Relaxed structures from a DFT study of these cases:
- W on Zn's site with added H near the interface of amorphous Al2O3 on amorphous InGaZn4O7
- W on Zn's site near the interface of amorphous Al2O3 on amorphous InGaZn4O7

They can include metastable forms and reference structures, such as a clean host or a free molecule. Learned potentials proposed many of the starting structures, and made any amorphous part.

A periodic cell (Al52Ga11HIn11O155WZn43, charge +3), relaxed in r2SCAN:
274
Lattice="11 0 0 0 11 0 0 0 25.5228" pbc="T T T"
O 2.204 0.314 0.027
Al 3.641 1.348 0.042
Zn 3.595 4.391 0.034
Zn 0.569 1.311 0.176
O 5.534 3.883 0.15
O 8.583 7.762 0.194
Al 10.701 4.577 0.338
Zn 2.31 6.937 0.323
Zn 10.544 7.9 0.391
Zn 5.121 8.652 0.39
Ga 6.667 0.498 0.502
In 7.577 5.833 0.631
O 7.023 9.728 0.61
O 3.237 8.827 0.79
Zn 8.649 2.3 1.382
O 3.021 5.6 1.439
O 6.051 7.209 1.452
O 3.994 1.855 1.707
O 10.448 1.55 1.834
O 7.786 3.988 2.006
O 6.908 1.361 2.113
O 10.873 4.464 2.139
O 0.904 7.606 2.093
In 5.741 3.19 2.223
In 7.77 8.46 2.15
Zn 4.484 6.535 2.36
Zn 1.38 5.704 2.55
O 8.748 6.616 2.6
Zn 2.395 8.878 2.603
Zn 10.683 10.895 2.784
Ga 3.092 0.941 3.031
O 1.69 10.679 3.025
Zn 0.383 2.762 3.148
O 9.553 9.352 3.059
O 4.89 4.867 3.27
In 9.003 4.773 3.548
Zn 10.498 7.646 3.459
O 3.85 7.918 3.642
O 7.002 9.586 3.727
Zn 6.346 0.631 3.834
O 2.194 2.394 3.84
O 4.42 10.947 3.859
O 5.501 2.512 4.345
O 1.974 5.457 4.438
Zn 5.298 8.986 4.452
In 3.484 3.841 4.601
O 10.245 3.374 4.691
Zn 5.802 5.719 4.729
Ga 8.68 10.016 4.698
O 10.318 0.163 4.84
O 1.01 8.418 4.831
O 9.991 6.372 5.045
Zn 2.653 7.27 5.049
Zn 1.132 10.387 5.006
O 7.603 4.933 5.173
O 7.708 0.504 5.359
O 6.45 7.317 5.521
Zn 4.269 0.484 5.7
In 0.39 4.849 5.729
Zn 9.462 1.646 5.893
Ga 8.21 6.699 5.852
In 6.465 3.231 6.125
O 4.676 4.692 6.058
O 8.912 8.687 6.061
O 2.412 0.212 6.215
O 5.19 9.72 6.325
In 10.867 8.016 6.533
O 1.783 3.605 6.695
O 3.324 7.678 6.838
Zn 6.62 10.964 6.888
O 5.279 1.527 6.988
Zn 1.489 1.681 6.97
O 8.251 2.593 7.128
Zn 5.331 7.907 7.085
Zn 2.893 9.587 7.371
O 0.565 6.21 7.458
O 10.696 1.486 7.624
O 8.654 6.514 7.673
O 0.942 9.275 7.734
Zn 4.598 4.985 7.965
O 6.158 3.881 8.214
Zn 2.3 6.851 8.235
In 8.015 8.737 8.331
Zn 4.145 1.337 8.534
Ga 1.862 3.888 8.535
Zn 0.09 10.802 8.505
Zn 9.63 2.886 8.575
Zn 7.247 5.43 8.618
O 5.61 6.64 8.57
Zn 6.914 2.141 8.73
O 7.151 0.002 8.773
Zn 10.122 5.724 8.815
O 2.476 2.196 8.937
O 3.853 10.387 8.894
O 3.057 5.143 9.138
O 0.263 4.117 9.411
O 8.681 4.559 9.592
O 9.592 9.939 9.56
O 2.441 7.685 9.954
Zn 5.541 10.476 10.019
O 5.462 1.503 10.052
O 8.531 2.031 10.094
O 1.17 0.035 10.198
Zn 5.133 7.312 10.244
Ga 8.417 0.193 10.261
O 10.352 6.999 10.612
In 2.81 9.687 10.624
O 7.553 7.208 10.939
In 2.111 1.743 11.002
H 7.145 9.233 11.136
Ga 8.253 3.591 11.155
Zn 3.391 5.115 11.213
Ga 1.167 7.253 11.154
O 4.762 8.93 11.171
Zn 10.783 10.094 11.184
Zn 0.275 4.401 11.378
O 7.163 10.178 11.363
Ga 5.264 2.548 11.494
O 6.479 3.941 11.463
O 3.563 3.239 11.62
O 3.406 0.318 11.86
O 4.828 6.242 11.895
W 8.961 6.924 11.903
O 0.5 2.618 12.021
O 9.464 5.047 12.031
O 1.063 8.886 11.966
O 9.472 0.241 12.053
O 1.616 5.713 12.068
O 9.344 8.514 12.723
Zn 6.21 5.337 12.837
O 8.42 2.652 12.893
Ga 10.075 1.806 12.96
Zn 4.702 7.955 12.966
Zn 8.154 10.173 13.081
O 5.548 1.669 13.22
Al 4.015 0.536 13.474
O 8.041 6.361 13.606
Zn 0.203 8.624 13.695
O 2.901 7.56 13.818
Al 1.933 6.055 14.035
Zn 9.564 5.181 14.098
O 0.107 6.712 14.124
O 0.125 1.104 14.22
Ga 7.062 2.487 14.164
Zn 1.43 2.696 14.165
Zn 4.224 3.221 14.162
O 2.689 4.43 14.223
O 6.235 8.302 14.156
O 3.042 1.653 14.311
O 10.577 3.679 14.436
O 6.204 4.16 14.363
O 4.209 9.984 14.354
O 7.232 10.651 14.622
O 1.283 9.662 14.868
Al 2.875 8.893 14.982
Al 7.5 7.463 15.091
Al 5.793 9.754 15.259
Al 0.349 0.027 15.532
O 7.784 1.919 15.766
O 9.115 7.828 15.812
O 1.648 5.982 15.894
O 9.694 10.423 15.921
Al 8.125 0.221 16.022
O 4.295 5.711 16.004
Al 0.04 6.78 15.995
O 4.624 3.234 16.148
Al 2.87 4.502 16.143
Al 5.859 4.788 16.107
Al 10.77 3.779 16.171
O 6.827 6.365 16.247
O 1.489 3.25 16.27
O 9.992 5.417 16.48
O 5.359 0.132 16.555
O 3.205 8.364 16.608
O 6.552 8.898 16.668
O 0.851 0.601 17.021
O 7.358 4.151 17.013
Al 9.738 8.999 16.992
Al 4.853 1.774 17.125
O 0.332 8.207 17.056
O 9.829 2.87 17.267
Al 3.575 6.5 17.475
Al 1.633 2.002 17.553
Al 7.948 2.538 17.578
Al 8.507 5.364 17.557
O 7.758 0.078 17.752
Al 6.45 7.472 17.835
O 3.295 1.517 17.929
O 3.03 4.757 17.914
Al 1.919 8.635 17.858
Al 6.122 10.274 18.009
O 6.165 2.326 18.222
O 5.085 6.503 18.443
O 7.817 6.633 18.58
O 2.453 7.196 18.648
O 9.473 9.452 18.677
O 2.215 10.062 18.805
O 1.098 2.953 18.93
O 5.931 8.816 19.033
O 8.777 1.935 19.149
Al 10.202 3.086 19.136
O 9.194 4.6 19.085
O 5.114 0.142 19.336
Al 8.968 0.173 19.29
Al 3.352 0.337 19.258
Al 2.518 4.201 19.494
Al 5.757 3.101 19.741
O 3.952 3.121 20.088
O 6.492 4.691 20.068
O 1.146 5.303 20.079
Al 5.223 5.921 20.118
O 0.741 8.424 20.107
Al 10.01 8.512 20.069
Al 8.217 5.63 20.177
O 10.685 0.273 20.259
Al 2.03 6.966 20.352
Al 1.192 10.154 20.418
O 9.366 6.997 20.484
O 3.585 5.589 20.639
Al 5.032 8.653 20.573
O 7.756 10.79 20.561
O 2.463 0.423 20.786
Al 6.119 0.358 20.908
O 10.543 3.045 20.963
O 3.304 8.351 20.977
O 5.904 2.082 21.166
O 5.873 7.18 21.186
Al 0.592 4.37 21.44
Al 10.755 1.438 21.685
O 9.544 9.196 21.654
O 5.296 9.984 21.667
Al 4.241 2.646 21.85
O 8.392 5.554 22.038
O 2.213 3.757 22.053
O 1.84 6.648 22.15
Al 9.048 7.302 22.209
Al 8.412 10.476 22.238
O 0.969 10.066 22.35
O 9.24 1.124 22.517
Al 3.304 5.348 22.52
Al 2.364 0.318 22.582
O 3.967 1.155 22.778
O 4.726 4.1 22.808
Al 2.978 8.088 22.755
O 1.079 1.611 22.948
O 6.839 0.329 22.979
O 10.813 4.818 22.98
O 7.649 7.948 23.016
Al 5.987 7.239 23.091
O 4.222 6.851 23.16
Al 8.981 4.574 23.34
O 10.447 7.504 23.305
O 7.571 3.385 23.393
Al 10.632 9.326 23.378
Al 5.076 10.567 23.396
Al 7.906 1.665 23.537
O 3.267 9.854 23.502
Al 0.829 6.36 23.666
Al 1.659 3.261 23.784
O 8.976 9.955 23.908
Al 6.058 4.223 23.984
O 2.301 5.099 24.1
O 5.778 8.88 24.108
O 6.537 5.891 24.212
O 1.944 7.877 24.235
Al 7.72 8.893 24.57
O 3.034 2.736 24.77
Al 2.142 9.574 25.029
O 5.069 0.411 25.089
O 0.406 3.149 25.114
O 9.095 4.745 25.121
O 0.314 9.564 25.096
O 8.034 1.468 25.262
O 0.372 6.144 25.444

A periodic cell (Al52Ga11HIn11O155WZn43, charge +1, net moment 2 μB), relaxed in r2SCAN:
274
Lattice="11 0 0 0 11 0 0 0 25.5228" pbc="T T T"
Al 3.632 1.35 0.03
Zn 3.576 4.396 0.042
O 5.514 3.873 0.148
Zn 0.561 1.323 0.185
O 8.572 7.762 0.18
Al 10.687 4.576 0.336
Zn 2.256 6.965 0.371
Zn 10.524 7.896 0.424
Zn 5.104 8.639 0.394
Ga 6.649 0.493 0.51
O 7.011 9.723 0.602
In 7.571 5.824 0.656
O 3.221 8.844 0.788
Zn 8.633 2.284 1.401
O 3.007 5.604 1.434
O 6.027 7.208 1.445
O 3.983 1.839 1.694
O 10.436 1.533 1.815
O 7.766 3.97 2.004
O 6.896 1.348 2.116
O 10.868 4.453 2.128
O 0.906 7.591 2.083
In 5.722 3.182 2.245
In 7.761 8.45 2.151
Zn 4.476 6.517 2.381
Zn 1.379 5.672 2.579
O 8.704 6.58 2.551
Zn 2.401 8.871 2.625
Zn 10.688 10.88 2.777
Ga 3.091 0.934 3.038
O 9.558 9.326 3.032
O 1.691 10.668 3.008
Zn 0.37 2.744 3.152
O 4.862 4.848 3.289
Zn 10.524 7.646 3.486
In 8.99 4.761 3.554
O 3.848 7.914 3.645
O 7.009 9.593 3.718
O 2.185 2.382 3.828
O 4.426 10.938 3.847
Zn 6.356 0.631 3.856
O 5.524 2.496 4.353
O 1.963 5.452 4.455
Zn 5.308 8.976 4.462
O 10.225 3.342 4.681
In 3.453 3.825 4.665
Zn 5.791 5.705 4.745
Ga 8.691 10.01 4.69
O 10.32 0.149 4.814
O 1.012 8.409 4.829
O 9.981 6.353 5
Zn 1.132 10.377 5.012
Zn 2.656 7.255 5.067
O 7.595 4.935 5.178
O 7.721 0.489 5.379
O 6.443 7.325 5.498
Zn 4.281 0.488 5.693
In 0.371 4.819 5.747
Ga 8.214 6.713 5.836
Zn 9.47 1.643 5.89
O 8.937 8.666 6.014
In 6.48 3.221 6.142
O 4.694 4.68 6.08
O 2.429 0.193 6.199
O 5.19 9.726 6.322
In 10.878 8.006 6.552
O 1.837 3.58 6.671
O 3.342 7.674 6.843
Zn 6.63 10.95 6.919
O 5.29 1.519 6.985
Zn 1.504 1.66 6.963
O 8.28 2.607 7.141
Zn 5.352 7.911 7.096
Zn 2.919 9.584 7.377
O 0.578 6.198 7.455
O 10.711 1.456 7.603
O 8.663 6.528 7.654
O 0.962 9.282 7.725
Zn 4.604 4.97 7.989
O 6.17 3.868 8.233
Zn 2.319 6.834 8.238
In 7.981 8.732 8.316
Zn 4.166 1.335 8.537
Ga 1.874 3.863 8.523
Zn 0.098 10.791 8.523
Zn 9.673 2.89 8.568
Zn 7.257 5.436 8.596
O 5.611 6.624 8.568
O 7.163 0.076 8.799
Zn 6.951 2.153 8.763
Zn 10.143 5.744 8.839
O 2.486 2.172 8.945
O 3.864 10.387 8.91
O 3.057 5.117 9.155
O 0.261 4.058 9.385
O 9.575 9.917 9.54
O 8.668 4.614 9.614
O 2.457 7.664 9.953
O 5.46 1.518 10.069
O 8.598 2.048 10.118
Zn 5.544 10.491 10.055
O 1.146 0.007 10.231
Ga 8.436 0.197 10.273
Zn 5.221 7.309 10.267
O 10.408 6.949 10.511
In 2.805 9.661 10.631
O 7.52 7.366 10.772
In 2.114 1.726 11.002
Ga 1.152 7.228 11.129
H 7.187 9.236 11.104
Ga 8.305 3.611 11.175
Zn 3.407 5.132 11.224
O 4.764 8.922 11.179
Zn 10.753 9.961 11.166
Zn 0.304 4.403 11.356
O 7.167 10.177 11.359
Ga 5.278 2.568 11.501
O 6.521 3.928 11.49
O 3.575 3.247 11.655
W 8.878 6.886 11.76
O 3.416 0.309 11.853
O 4.875 6.226 11.91
O 9.479 0.179 12.042
O 0.515 2.611 12.04
O 9.514 5.011 12.008
O 1.099 8.847 11.981
O 1.641 5.717 12.097
O 9.356 8.482 12.719
Zn 6.305 5.353 12.84
Ga 10.079 1.727 12.892
O 8.452 2.626 12.913
Zn 4.718 7.945 12.959
Zn 8.157 10.038 13.093
O 5.545 1.673 13.232
Al 4.005 0.555 13.468
O 8.021 6.347 13.586
Zn 0.125 8.601 13.674
O 2.95 7.566 13.844
Zn 9.638 5.263 14.01
Zn 1.398 2.741 14.147
Zn 4.222 3.231 14.11
Al 1.982 6.071 14.064
O 6.251 8.33 14.146
Ga 7.082 2.476 14.158
O 0.187 6.715 14.229
O 0.064 1.175 14.272
O 3.008 1.673 14.279
O 2.703 4.442 14.256
O 6.206 4.141 14.368
O 4.202 10.014 14.356
O 10.643 3.805 14.482
O 7.24 10.666 14.615
O 1.25 9.669 14.823
Al 7.524 7.435 15.021
Al 2.858 8.929 14.961
Al 5.79 9.772 15.244
Al 0.343 0.036 15.517
O 7.775 1.927 15.789
O 9.06 7.868 15.824
O 9.696 10.448 15.945
Al 8.119 0.227 16.024
O 4.328 5.706 16.015
O 1.777 6.021 15.986
O 4.586 3.239 16.138
Al 5.888 4.81 16.083
Al 0.16 6.766 16.066
Al 10.796 3.832 16.203
Al 2.945 4.447 16.162
O 6.829 6.397 16.23
O 1.505 3.263 16.298
O 5.351 0.172 16.547
O 10.075 5.473 16.605
O 3.188 8.421 16.597
O 6.447 8.927 16.689
O 0.886 0.584 17.007
O 7.381 4.186 17.004
Al 9.729 9.004 16.981
Al 4.843 1.792 17.12
O 0.336 8.24 17.065
O 9.837 2.904 17.271
Al 3.52 6.499 17.435
Al 1.627 2.001 17.555
Al 7.953 2.569 17.562
Al 8.529 5.396 17.572
O 7.741 0.053 17.753
Al 6.423 7.486 17.812
Al 1.927 8.673 17.85
O 3.292 1.533 17.944
O 3.063 4.739 17.941
Al 6.094 10.273 17.994
O 6.161 2.358 18.211
O 5.039 6.549 18.433
O 7.78 6.637 18.587
O 2.422 7.211 18.632
O 9.476 9.453 18.677
O 2.211 10.076 18.83
O 1.09 2.942 18.945
O 8.774 1.928 19.125
Al 10.191 3.092 19.136
O 9.163 4.598 19.11
O 5.945 8.832 19.058
O 5.106 0.158 19.336
Al 8.949 0.166 19.271
Al 3.344 0.358 19.274
Al 2.514 4.196 19.509
Al 5.742 3.106 19.737
O 3.942 3.104 20.107
O 6.459 4.7 20.061
O 1.129 5.308 20.069
Al 5.195 5.936 20.089
O 0.732 8.43 20.131
Al 10.003 8.516 20.07
Al 8.181 5.642 20.179
O 10.678 0.277 20.264
Al 2.018 6.973 20.341
Al 1.182 10.162 20.432
O 9.351 7.001 20.479
O 3.569 5.583 20.633
Al 5.031 8.65 20.574
O 7.756 10.8 20.564
O 2.456 0.428 20.805
Al 6.115 0.355 20.901
O 10.522 3.05 20.963
O 3.302 8.344 20.974
O 5.91 2.082 21.162
O 5.862 7.171 21.183
Al 0.569 4.383 21.433
Al 10.744 1.445 21.684
O 9.531 9.198 21.651
O 5.29 9.986 21.665
Al 4.255 2.636 21.857
O 2.187 3.77 22.039
O 8.366 5.564 22.037
O 1.83 6.65 22.143
Al 9.037 7.308 22.204
Al 8.408 10.482 22.238
O 0.952 10.076 22.365
O 9.232 1.131 22.523
Al 3.288 5.343 22.514
Al 2.353 0.323 22.599
O 3.965 1.152 22.783
O 4.715 4.095 22.808
Al 2.973 8.078 22.754
O 1.071 1.623 22.939
O 6.833 0.327 22.977
O 10.787 4.833 22.967
O 7.636 7.953 23.009
Al 5.979 7.229 23.089
O 4.214 6.839 23.152
Al 8.959 4.585 23.34
O 10.441 7.506 23.292
O 7.554 3.386 23.388
Al 10.621 9.322 23.39
Al 5.07 10.557 23.396
Al 7.894 1.667 23.543
O 3.261 9.844 23.49
Al 0.822 6.362 23.667
Al 1.65 3.268 23.776
O 8.967 9.956 23.907
Al 6.042 4.223 23.994
O 2.283 5.095 24.088
O 5.761 8.872 24.105
O 6.532 5.888 24.212
O 1.943 7.868 24.235
Al 7.708 8.892 24.57
O 3.026 2.743 24.76
Al 2.13 9.569 25.022
O 5.058 0.405 25.081
O 0.395 3.156 25.097
O 9.081 4.743 25.116
O 0.304 9.546 25.101
O 8.014 1.467 25.264
O 0.351 6.145 25.433
O 2.188 0.323 25.488

A periodic cell (Al52Ga11HIn11O155WZn43, charge +3), relaxed in r2SCAN:
274
Lattice="11 0 0 0 11 0 0 0 25.5228" pbc="T T T"
O 2.197 0.312 0.032
Al 3.634 1.35 0.037
Zn 3.587 4.37 0.048
Zn 0.565 1.321 0.182
O 5.54 3.899 0.164
O 8.572 7.746 0.197
Zn 2.338 6.899 0.279
Al 10.693 4.582 0.352
Zn 10.543 7.9 0.424
Zn 5.107 8.648 0.389
Ga 6.663 0.502 0.506
In 7.555 5.821 0.634
O 7.016 9.731 0.603
O 3.22 8.807 0.782
Zn 8.633 2.337 1.385
O 6.038 7.199 1.446
O 3.012 5.588 1.45
O 3.97 1.902 1.694
O 10.431 1.578 1.829
O 6.891 1.38 2.118
O 7.771 4.012 2.059
O 0.855 7.621 2.106
In 7.753 8.457 2.141
In 5.724 3.202 2.246
O 10.853 4.487 2.152
Zn 4.477 6.525 2.37
Zn 1.354 5.735 2.546
Zn 2.358 8.877 2.589
O 8.747 6.647 2.653
Zn 10.676 10.914 2.759
Ga 3.065 0.971 3.012
O 9.535 9.382 3.013
O 1.676 10.695 3.004
Zn 0.348 2.796 3.155
O 4.927 4.89 3.32
Zn 10.468 7.67 3.499
In 8.954 4.824 3.635
O 3.805 7.908 3.62
O 6.96 9.57 3.708
Zn 6.341 0.599 3.815
O 2.171 2.425 3.828
O 4.405 10.982 3.804
O 5.45 2.488 4.394
O 1.958 5.487 4.436
Zn 5.223 9.007 4.412
In 3.455 3.881 4.596
O 10.217 3.396 4.719
Ga 8.677 10.017 4.652
O 10.316 0.182 4.812
Zn 5.789 5.785 4.821
O 1.004 8.446 4.843
Zn 1.144 10.419 4.99
O 9.972 6.377 5.121
Zn 2.655 7.296 5.084
O 7.594 5.011 5.299
O 7.679 0.45 5.367
O 6.413 7.388 5.626
Zn 4.318 0.605 5.654
In 0.392 4.875 5.736
Zn 9.447 1.613 5.881
Ga 8.192 6.884 5.948
O 8.944 8.699 5.952
In 6.45 3.247 6.127
O 4.653 4.691 6.066
O 2.448 0.265 6.172
O 4.975 9.758 6.215
In 10.855 8.071 6.553
O 1.806 3.637 6.686
Zn 1.519 1.711 6.929
O 3.322 7.65 6.872
Zn 6.623 10.749 6.855
O 5.439 1.446 7.063
O 8.214 2.511 7.134
Zn 5.399 8.11 7.219
Zn 2.956 9.605 7.289
O 0.551 6.239 7.474
O 10.732 1.5 7.583
O 0.964 9.308 7.746
O 8.646 6.807 7.845
Zn 4.62 5.129 7.933
O 6.172 3.983 8.193
Zn 2.281 6.887 8.273
O 6.733 9.551 8.381
Zn 4.208 1.23 8.543
Zn 9.679 2.849 8.526
Ga 1.956 3.874 8.528
Zn 0.121 10.839 8.519
Zn 7.285 5.508 8.583
O 5.628 6.734 8.602
Zn 6.939 2.254 8.685
Zn 10.191 5.677 8.79
O 2.568 2.171 8.902
O 3.891 10.321 8.898
O 3.099 5.16 9.155
In 8.277 8.542 9.267
O 0.364 4.073 9.42
O 8.76 4.465 9.396
O 9.595 10.191 9.642
O 5.679 1.378 9.938
O 8.524 2.008 10.047
O 2.494 7.672 10.009
Zn 5.661 10.236 9.974
O 1.231 0.034 10.192
Zn 5.072 7.232 10.319
O 10.502 6.946 10.56
In 2.861 9.681 10.618
Ga 8.58 0.337 10.762
O 7.26 6.369 10.85
In 2.154 1.748 10.978
H 6.888 5.451 11.014
Ga 8.344 3.585 11.097
Zn 3.412 5.029 11.226
O 7.214 10.229 11.188
Ga 1.268 7.249 11.257
O 4.759 8.862 11.257
Zn 10.899 10.196 11.302
Ga 5.377 2.44 11.39
O 6.54 3.921 11.403
Zn 0.332 4.377 11.366
O 3.687 3.157 11.54
W 8.966 6.952 11.609
O 3.458 0.318 11.823
O 9.469 4.998 11.848
O 4.792 6.144 11.993
O 1.056 8.87 12.041
O 0.619 2.633 12.102
O 1.663 5.674 12.11
O 9.674 0.309 12.252
O 9.217 8.453 12.566
O 8.43 2.619 12.836
Zn 6.24 5.312 12.945
Zn 4.659 7.885 13.001
Zn 7.42 9.695 12.968
O 5.625 1.596 13.12
Ga 10.144 1.936 13.131
Al 4.087 0.508 13.427
O 7.986 6.321 13.466
Zn 0.044 8.601 13.72
O 2.9 7.54 13.834
Zn 9.61 5.276 13.894
Ga 7.098 2.397 14.113
Zn 4.293 3.207 14.138
Al 1.972 6.019 14.059
O 6.32 8.355 14.057
Zn 1.554 2.665 14.169
O 2.714 4.381 14.222
O 0.145 6.691 14.162
O 3.166 1.624 14.312
O 4.204 9.95 14.334
O 0.205 1.221 14.382
O 10.474 3.703 14.375
O 6.186 4.049 14.375
O 7.151 10.673 14.599
O 1.222 9.646 14.84
Al 7.546 7.37 14.966
Al 2.823 8.901 14.962
Al 5.742 9.791 15.313
Al 0.341 0.01 15.574
O 7.811 1.898 15.739
O 9.089 7.832 15.735
O 1.71 5.949 15.913
O 9.685 10.401 15.905
Al 8.115 0.187 15.972
O 4.292 5.684 15.99
Al 0.11 6.723 16.02
Al 10.737 3.753 16.11
Al 5.863 4.771 16.105
O 6.77 6.375 16.141
O 1.465 3.223 16.249
O 4.575 3.234 16.173
Al 2.912 4.428 16.157
O 10.044 5.404 16.515
O 5.303 0.135 16.575
O 3.164 8.375 16.586
O 6.459 8.899 16.672
O 7.37 4.154 17
O 0.314 8.179 17.049
Al 9.713 8.961 16.959
O 0.838 0.542 17.084
Al 4.817 1.772 17.138
O 9.816 2.876 17.252
Al 3.543 6.473 17.447
Al 7.94 2.513 17.546
Al 1.596 1.982 17.557
Al 8.569 5.31 17.573
O 7.735 0.059 17.713
Al 6.434 7.451 17.788
O 3.264 1.515 17.943
O 3.029 4.729 17.922
Al 1.903 8.628 17.857
Al 6.1 10.258 18.014
O 6.154 2.326 18.206
O 5.067 6.491 18.412
O 7.814 6.603 18.507
O 2.436 7.178 18.632
O 9.456 9.435 18.647
O 2.222 10.034 18.824
O 1.079 2.944 18.929
O 5.939 8.795 19.04
O 8.771 1.913 19.12
Al 10.194 3.066 19.134
O 9.193 4.582 19.116
O 5.101 0.134 19.34
Al 8.954 0.153 19.263
Al 3.336 0.328 19.265
Al 2.505 4.185 19.5
Al 5.752 3.095 19.732
O 3.948 3.11 20.094
O 6.477 4.691 20.052
O 1.13 5.291 20.077
Al 5.202 5.919 20.093
O 0.72 8.407 20.099
Al 9.989 8.513 20.054
Al 8.187 5.624 20.169
O 10.671 0.252 20.253
Al 2.019 6.952 20.343
Al 1.181 10.138 20.42
O 9.301 7.014 20.459
O 3.571 5.581 20.631
Al 5.028 8.643 20.57
O 7.749 10.784 20.551
O 2.442 0.42 20.789
Al 6.113 0.349 20.908
O 10.534 3.024 20.962
O 3.295 8.341 20.97
O 5.909 2.077 21.159
O 5.86 7.162 21.179
Al 0.573 4.359 21.438
O 9.534 9.189 21.647
Al 10.748 1.419 21.682
O 5.293 9.972 21.669
Al 4.25 2.636 21.85
O 8.391 5.547 22.032
O 2.196 3.76 22.054
O 1.829 6.64 22.145
Al 9.028 7.301 22.195
Al 8.405 10.47 22.232
O 0.958 10.056 22.349
O 9.233 1.114 22.518
Al 3.292 5.343 22.516
Al 2.356 0.313 22.582
Al 2.965 8.083 22.747
O 3.967 1.144 22.769
O 4.719 4.094 22.807
O 6.832 0.325 22.977
O 1.071 1.604 22.953
O 10.802 4.807 22.984
O 7.634 7.945 23.01
Al 5.974 7.232 23.085
O 4.21 6.847 23.157
Al 8.969 4.574 23.346
O 10.431 7.494 23.29
O 7.562 3.381 23.395
Al 10.621 9.314 23.379
Al 5.069 10.56 23.396
Al 7.901 1.66 23.54
O 3.257 9.851 23.502
Al 0.811 6.357 23.66
Al 1.649 3.262 23.782
O 8.966 9.945 23.904
Al 6.049 4.22 23.985
O 2.299 5.102 24.105
O 5.766 8.874 24.11
O 6.533 5.887 24.203
O 1.929 7.875 24.223
Al 7.711 8.883 24.569
O 3.036 2.732 24.748
Al 2.128 9.567 25.028
O 5.062 0.411 25.093
O 0.411 3.16 25.124
O 9.082 4.731 25.135
O 0.303 9.557 25.095
O 8.027 1.477 25.269
O 0.366 6.145 25.443
